4H-Ge(0001) surface, H-terminated 19.7 Å slab by DFT-r2SCAN → valence band maximum below the vacuum level 4.40 eV
AlCo2Cu2(110) surface (Imm2, No. 44), 4.1 Å thick film by DFT (LDA) → work function Φ 4.92 eV
half-Heusler TiPtGe (F-43m), (110) surface, 8.5 Å film by DFT-PBE → E_surf 1.88 J/m2
SnPbS2 (P4/mmm), Sb substituting for Pb, 1 in 8 by DFT-r2SCAN (remark: doubtful) → substitutional energy 1.72 eV